{"compound": "InP", "space_group": "F-43m", "system": "C on P's site at the antiphase boundary on (110), after sliding sideways from the ideal structure, charge -1", "method": "r2SCAN meta-GGA", "remark": "not checked against measurements; the reference site may not be converged", "E_seg at the site nearest the fault plane, negative for binding [eV]": -0.183}
{"compound": "Mg replacing one Si atom at a depth of 3.1 Å in Ni-terminated δ-Ni2Si(100)", "system": "lattice constants ordered b < a < c", "method": "r²SCAN+rVV10 on rescaled rev-vdW-DF2 geometries", "remark": "the same calculation in rev-vdW-DF2 missed its lab check on pure metals", "solute segregation energy (zero at the corresponding site 3.5 Å deep, negative where this site is more stable) [eV]": 0.14}
{"compound": "Ge", "space_group": "Fd-3m, No. 227", "system": "substitutional In on the Ge site at the (111) extrinsic stacking fault, q = -1", "method": "PBEsol on rescaled r²SCAN geometries (VASP)", "remark": "not checked against measurements", "E_seg at the site nearest the fault plane, negative for binding [eV]": 0.009, "segregation energy at the lowest-energy site near the fault (negative = bound) [eV]": -0.018}
{"compound": "CdTe", "space_group": "F-43m, No. 216", "system": "substitutional Li on the Cd site at the (111) intrinsic stacking fault, q = -1", "method": "r2SCAN meta-GGA", "remark": "not checked against measurements", "dopant segregation energy at the site closest to the fault plane, taken from the side of the polar fault with the lower dopant energy, negative values meaning segregation is favored [eV]": 0.016, "minimum segregation energy over sites near the planar fault, for the side of the polar fault on which the defect has the lower energy, negative if bound to the fault [eV]": 0.003}
{"compound": "ZnTe", "space_group": "F-43m, No. 216", "system": "substitutional Br on the Te site at the (111) intrinsic stacking fault, q = +1", "method": "PBEsol on r²SCAN geometries", "remark": "not checked against measurements", "dopant segregation energy at the site closest to the fault plane, taken from the side of the polar fault with the lower dopant energy, negative values meaning segregation is favored [eV]": -0.006}
{"compound": "As_Si in CoSi(100) (Co/Si-terminated, site depth 0.6 Å)", "method": "BEEF-vdW on rescaled rev-vdW-DF2 geometries", "remark": "the same calculation in rev-vdW-DF2 missed its lab check on pure metals", "solute segregation energy (zero at the corresponding site 4.4 Å deep, negative where this site is more stable) [eV]": -0.86}
{"compound": "InN", "space_group": "P63mc", "system": "Be on In's site at the inversion domain boundary of the type IDB* on (10-10), charge -1", "method": "HSE06 on r²SCAN geometries", "remark": "not checked against measurements", "E_seg at the site nearest the fault plane, negative for binding [eV]": -0.148}
{"compound": "AlN", "space_group": "P63mc, No. 186", "system": "substitutional Zn solute on the Al site at the (0001) growth fault (I1), q = -1", "method": "HSE06 on r²SCAN geometries", "remark": "not checked against measurements", "dopant segregation energy at the site closest to the fault plane, taken from the side of the polar fault with the lower dopant energy, negative values meaning segregation is favored [eV]": 0.176, "minimum segregation energy over sites near the planar fault, for the side of the polar fault on which the defect has the lower energy, negative if bound to the fault [eV]": -0.018}
{"compound": "Mo", "space_group": "Im-3m, No. 229", "system": "S replacing Mo at the peak of the γ-surface path for a 1/2[1-11] displacement on (110)", "method": "RPBE on r²SCAN geometries", "remark": "not checked against measurements; the reference site may not be converged", "E_seg at the site nearest the fault plane, negative for binding [eV]": -1.085}
{"compound": "Ag", "space_group": "Fm-3m, No. 225", "system": "Co replacing Ag at the coherent twin interface with (111) twin plane", "method": "PBEsol on r²SCAN geometries", "remark": "not checked against measurements", "E_seg at the site nearest the fault plane, negative for binding [eV]": 0.046, "segregation energy at the lowest-energy site near the fault (negative = bound) [eV]": 0.016}
{"compound": "P in place of one Ti atom 1.3 Å below the Si-terminated C49-TiSi2(021) surface", "system": "axes a < c < b, P relaxes off the site", "method": "RPBE on rescaled rev-vdW-DF2 geometries", "remark": "the same calculation in rev-vdW-DF2 missed its lab check on pure metals; the real surface would probably be partly covered by its own adatoms; metastable, as the impurity lies lower away from the site; reference state: metastable, as a structure with a displaced host atom lies over 1 eV lower", "solute segregation energy (zero at the corresponding site 4.5 Å deep, negative where this site is more stable) [eV]": -2.11}
{"compound": "AlNi", "space_group": "Pm-3m, No. 221", "system": "substitutional Ga on the Al sublattice at an anti-phase boundary on (110), 1/2[1-11] shift, after a sideways translation away from the ideal geometry", "method": "RPBE on r²SCAN geometries", "remark": "not checked against measurements", "E_seg at the site nearest the fault plane, negative for binding [eV]": -0.120}